Calculations on a (111)-oriented C49 titanium digermanide surface with DFT (r2SCAN) yield a surface energy per unit area of 1.15 J/m^2.

With DFT (r2SCAN), we obtain for a (011)-oriented Nb2NiSi2 surface (Immm) (no spin) a surface energy per unit area of 2.50 J/m^2.

With DFT (r2SCAN), we obtain for a (10-13)-oriented kappa-phase Zr9Mo4Co surface (no spin) a surface energy per unit area of 2.15 J/m^2.

Calculations on a (10-12)-oriented AlB2-type magnesium diboride surface with DFT (r2SCAN) yield a surface energy per unit area of 2.09 J/m^2.

Calculations on a (010)-oriented Ca2VN3 surface (C2/c) with DFT (r2SCAN) yield a surface energy per unit area of 0.93 J/m^2.

With r²SCAN+rVV10, we obtain for the (100) surface of FeAsTe (P21/c) (no spin) a surface energy per unit area of 1.07 J/m^2.

Calculations on a (203)-oriented iodotrifluoromethane surface (Cmce) with r²SCAN+rVV10 yield a surface energy per unit area of 0.10 J/m^2.

Calculations on a (310)-oriented LiSc3O4 surface (Pm-3m) with DFT (r2SCAN) yield a surface energy per unit area of 1.50 J/m^2.

With DFT (r2SCAN), we obtain for a (110)-oriented iron trialuminide surface (P42/mnm) (no spin) a surface energy per unit area of 1.98 J/m^2.

Calculations on the (10-11) surface of BiAlTeO6 (P312) with DFT (r2SCAN) (remark: may be polar) yield a surface energy per unit area of 1.17 J/m^2.

Calculations on the (112) surface of Na4IrO5 (I4) with DFT (r2SCAN) (remark: may be polar) yield a surface energy per unit area of 0.68 J/m^2.

With DFT (r2SCAN), we obtain for a (010)-oriented Mn4Fe3Al surface (Immm) a surface energy per unit area of 2.10 J/m^2.

With DFT (r2SCAN), we obtain for a (11-20)-oriented barium copper tin selenide surface (P3121) (remark: may be polar) a surface energy per unit area of 0.45 J/m^2.

With DFT (r2SCAN), we obtain for a (10-2)-oriented NiPt3Si4 surface (P21/m) (no spin) a surface energy per unit area of 1.52 J/m^2.

Calculations on a (001)-oriented Mg3ZnGa3 surface (C2/m) with DFT-PBEsol yield a surface energy per unit area of 0.86 J/m^2.

Calculations on a (100)-oriented SmRh3C surface (Pm-3m) with DFT (r2SCAN) yield a surface energy per unit area of 1.79 J/m^2.

Calculations on a (010)-oriented Pd3Pb2Sb surface (Cmc21) with r²SCAN+rVV10 (remark: perhaps lowered by a distortion) yield a surface energy per unit area of 0.99 J/m^2.

With r²SCAN+rVV10, we obtain for a (111)-oriented bixbyite-type dithallium trioxide surface a surface energy per unit area of 0.84 J/m^2.

With DFT (r2SCAN), we obtain for the (101) surface of alpha-TiO (C2/m) a surface energy per unit area of 1.43 J/m^2.

With r²SCAN+rVV10, we obtain for the (100) surface of Tl2AlF5 (P4/mmm) (remark: may be polar) a surface energy per unit area of 0.80 J/m^2.

With DFT (r2SCAN), we obtain for a (100)-oriented Sr5Al6 surface (C2/m) a surface energy per unit area of 0.38 J/m^2.

Calculations on a (210)-oriented Li2HgTl surface (P4/mmm) with r²SCAN+rVV10 yield a surface energy per unit area of 0.73 J/m^2.

With DFT (r2SCAN), we obtain for the (100) surface of BaZnSbF (P4/nmm) a surface energy per unit area of 0.54 J/m^2.

With DFT (r2SCAN), we obtain for the (101) surface of Y3C5 (P4/mmm) a surface energy per unit area of 1.35 J/m^2.

Calculations on the (010) surface of InGa2AlO6 (P-1) with DFT (r2SCAN) yield a surface energy per unit area of 0.64 J/m^2.

With r²SCAN+rVV10, we obtain for the (103) surface of LuWN2 (Pnma) a surface energy per unit area of 2.50 J/m^2.

Calculations on a (010)-oriented CrB-type tantalum monoboride surface with DFT (r2SCAN) yield a surface energy per unit area of 3.39 J/m^2.

Calculations on a (112)-oriented CuAu-ordered InAlAs2 surface with DFT (r2SCAN) yield a surface energy per unit area of 0.69 J/m^2.

Calculations on a (20-1)-oriented AgPtO2 surface (P2/m) with DFT (r2SCAN) (remark: perhaps lowered by a distortion) yield a surface energy per unit area of 0.88 J/m^2.

With DFT (r2SCAN), we obtain for a (0001)-oriented barium aluminum borate difluoride surface (P-62c) a surface energy per unit area of 0.66 J/m^2.

With DFT (r2SCAN), we obtain for a (001)-oriented InCrCl6 surface (C2) a surface energy per unit area of 0.02 J/m^2.

With DFT (r2SCAN), we obtain for the (10-11) surface of Ti3Nb3Sn2 (R32) a surface energy per unit area of 1.74 J/m^2.